Computed values

Q: What does GGA-PBE give for InGa3Al2P6 (Cm) (+0.8% biaxial strain in the (100) plane)?
A: The longest Al–X distance (X = first-shell neighbor) is 2.423 angstrom and the strain component in the direction normal to (100) is -0.374 %.

Task: estimate the r²SCAN result for IrCu2Al3 (Cmmm).
Answer: longest Al–X distance (X = first-shell neighbor) 2.988 angstrom

Q: What does GGA-PBE give for In3AlSb4 (Pm) (-2% uniaxial strain along [100])?
A: The longest Al–X distance (X = first-shell neighbor) is 2.756 angstrom and the avg. transverse strain εT is 0.557 %.

Q: What does GGA-PBE give for AlBN2 (Cm) (-1% biaxial strain in the (001) plane)?
A: The longest Al–X distance (X = first-shell neighbor) is 2.107 angstrom and the strain component in the direction normal to (001) is 0.290 %.

Task: estimate the r²SCAN result for WMo2Al (Ama2) (+1.2% uniaxial strain along [001]).
Answer: longest Al–X distance (X = first-shell neighbor) 2.807 angstrom and avg. transverse strain εT -0.333 %

Q: What does r²SCAN give for IrCu2Al6 (P2/m) (at 16 GPa)?
A: The longest Al–X distance (X = first-shell neighbor) is 2.870 angstrom and the ΔV/V0 is -10.33 %.

Task: estimate the GGA-PBE result for Ga5AlAs6 (C222) (-1% biaxial strain in the (001) plane).
Answer: longest Al–X distance (X = first-shell neighbor) 2.475 angstrom and strain component in the direction normal to (001) 0.883 %

Q: What does GGA-PBEsol give for In2Al2S5O (C2) (+1% uniaxial strain along [100])?
A: The longest Al–X distance (X = first-shell neighbor) is 2.042 angstrom and the avg. transverse strain εT is -0.327 %.

Q: What does GGA-PBE give for SrAl2HfO6 (Imm2) (+1% biaxial strain in the (100) plane)?
A: The longest Al–X distance (X = first-shell neighbor) is 2.113 angstrom and the strain component in the direction normal to (100) is -0.583 %.

Q: What does GGA-PBE give for Pt4Ni2CuAgAl8 (Imm2) (+2% biaxial strain in the (001) plane)?
A: The longest Al–X distance (X = first-shell neighbor) is 3.300 angstrom and the strain component in the direction normal to (001) is -2.854 %.

Q: What does GGA-PBE give for eta2-AlCu (C2/m) (-2.4% biaxial strain in the (100) plane)?
A: The longest Al–X distance (X = first-shell neighbor) is 3.051 angstrom and the strain component in the direction normal to (100) is 1.534 %.

Q: What does GGA-PBE give for monoclinic GaAlO3 (-1.2% biaxial strain in the (010) plane)?
A: The longest Al–X distance (X = first-shell neighbor) is 2.026 angstrom and the strain component in the direction normal to (010) is 0.611 %.

Q: What does GGA-PBE give for CuCo2AlO4 (C2/m) (+2% biaxial strain in the (001) plane)?
A: The longest Al–X distance (X = first-shell neighbor) is 1.900 angstrom and the strain component in the direction normal to (001) is -1.843 %.

Q: What does GGA-PBE give for Al13Os4 (C2/m) (-0.75% uniaxial strain along [100])?
A: The longest Al–X distance (X = first-shell neighbor) is 3.338 angstrom and the avg. transverse strain εT is 0.181 %.

Task: estimate the GGA-PBEsol result for Ta2GaAl (Pmmm) (-2.25% biaxial strain in the (001) plane).
Answer: longest Al–X distance (X = first-shell neighbor) 2.840 angstrom and strain component in the direction normal to (001) 1.198 %

Q: What does GGA-PBE give for Al4Te2SeS (Pm) (-0.5% biaxial strain in the (100) plane)?
A: The longest Al–X distance (X = first-shell neighbor) is 2.681 angstrom and the strain component in the direction normal to (100) is 0.568 %.